PBE0-D3(BJ)//ωB97X-D3(BJ) predicts that the gas-phase dissociative ionization e⁻ + WCl5(NEt2) → WCl5⁺ + NEt2 + 2 e⁻ (remark: not checked against measurements) has a thermochemical threshold E$_{th}$(0 K) of 10.63 eV.

r²SCAN+rVV10 gives the band of the Mo-N stretch of N bonded to two C and Mo (3 modes per cell) at the reacting site after the step O-H* + Mo(NMe2)4 → O-Mo(NMe2)3* + HNMe2 on OH-terminated α-cristobalite SiO$_2$(101) with 4.9 single Si-OH groups per nm² (A$_{cell}$ = 1.6 nm²) (remark: such values missed their lab check in r2SCAN+rVV10; the product may have lower forms; less sure, as it couples to atoms that were held) a lowest harmonic normal-mode frequency within the band of 537 1/cm, a highest harmonic frequency in the band of 585 1/cm, a harmonic wavenumber for polarization perpendicular to the surface of 558 1/cm and an ω$_{harm}$ (E ∥ surface) of 547 1/cm.

DFT (r2SCAN) gives a complex of a substitutional Li impurity at the Ga site and a substitutional O impurity at the N site in GaN (net charge -1 e) (remark: such values missed their lab check, which had only other elements) a ΔE$_B$(Ga 2p) relative to the perfect crystal (initial state, mean of 2 atoms 2.4 Å from the defect centre) of -0.03 eV, an initial-state Ga 2p core-level shift ΔE$_B$ with respect to the perfect crystal for the atom at 2.5 Å from the defect centre of -0.02 eV, an initial-state Ga 2p core-level shift ΔE$_B$ with respect to the perfect crystal for the atom at 3.3 Å from the defect centre of -0.63 eV, a ΔE$_B$(Ga 2p) relative to the perfect crystal (initial state, mean of 2 atoms 3.8 Å from the defect centre) of -0.65 eV and a ΔE$_B$(Ga 2p) relative to the perfect crystal (initial state, mean of 2 atoms 4.0 Å from the defect centre) of -0.66 eV.

DFT (r2SCAN) gives vacancy-assisted Cr migration in Ni$_2$Al$_3$ (P$\bar{3}$m1) (substitutional on the Al site, paired with V_Al) a net atomic charge of Cr from Bader analysis, lowest-energy state of 0.69 e, a μ(Cr) in the lowest-energy state of 3.33 μ_B, a defect relaxation volume in the ground state of -2.1 Å³, a d$_{min}$(Cr-Ni) in the lowest-energy configuration of 2.44 Å and a d$_{min}$(Cr-Al) in the lowest-energy configuration of 2.75 Å.

DFT (r2SCAN) gives polar orthorhombic (Pca21) ZrO2 with N on 1.56% of the anion sites and Cl on 1.56% of the anion sites (stress-free, Zr32O62NCl cell, uniform polarization reversal through the tetragonal structure) (remark: not checked against measurements) a polarisation switching barrier of 48.8 meV per formula unit, an energy of the polarization-reversed state with respect to the starting state, for a fixed dopant arrangement of 3.3 meV per formula unit and a spontaneous polarization P$_s$ (half the switched charge along c) of 50.4 μC/cm2.

hybrid DFT (HSE06) gives an adatom of vanadium on free-standing monolayer 2H-WS2 (remark: such values missed their lab check) a (+/2+) level relative to the valence band maximum of -0.17 eV, a (+/2+) level's depth below the conduction band minimum of 2.54 eV, a (+2/+1) charge transition level relative to the vacuum level of -6.29 eV, a (0/+) level relative to the valence band maximum of 1.56 eV, a (0/+) level's depth below the conduction band minimum of 0.80 eV and a (+1/0) charge transition level relative to the vacuum level of -4.55 eV.

r²SCAN+rVV10 predicts that a gain peak (mostly the C-O stretch of O bonded to C and Ru) in the infrared difference spectrum (after less before, reacting groups only, field normal to the surface, 20 cm-1 line width) of the step W(CO)5* → W(CO)4* + CO* (earlier: W(CO)6 dissociates at its bond to CO) on bare ruthenium (0001) substrate (A$_{cell}$ = 1.0 nm²) (remark: not checked against measurements; the product may have lower forms) has a ΔI$_{IR}$ gained per cell (equal-height single line) of 5.0 km/mol.

DFT (r2SCAN) gives Ge on Zr's site next to interstitial O in monoclinic ZrO2 (P21/c) (charge +1, C1 symmetry, local vibrational mode: the only one, mainly a stretch of O-O) a proportion of the vibrational mode's kinetic energy localised on the oxygen of the defect of 0.51 and a fraction of the mode's kinetic energy on one O atom 1.34 Å from the defect O atom of 0.48.